DFT results

| formula | space group | system | functional | remark | isotropic component of the aluminum-27 hyperfine interaction [MHz] | ²⁷Al anisotropic hyperfine constant b (A∥ = a + 2b) [MHz] |
|---|---|---|---|---|---|---|
| wurtzite aluminum nitride | P6_3mc, No. 186 | Zn–vacancy defect pair (ZnAl–VN), charge -1, spin 1/2, about Cs symmetry, nucleus: Al with 4 N at 1.87 to 1.90 Å, 5.9 Å from the atom with the most spin, mean of 2 alike | DFT-HSE06 | the isotropic part lacks core polarization | 12.9 | 1.17 |